Computed values

r2SCAN meta-GGA run on sellaite (magnesium fluoride), point defect Rh_Mg (remark: the spin is unsure) finished: m_loc(Rh), q = -1, PAW-sphere projection = 1.83 μ_B